Calculated properties

4H-SiC in P63mc, As on Si's site, 4H polytype, charge +1, on the Si site with 4 C at 1.88 to 1.89 Å; DFT-r2SCAN (remark: such values missed their lab check); average change in carbon 1s binding energy from its perfect-crystal value for 4 atoms 1.9 Å from the defect center (initial-state approximation): 1.24 eV; initial-state chemical shift of the carbon 1s binding energy for one atom 3.1 Å from the centre of the defect, referenced to the perfect lattice: 0.48 eV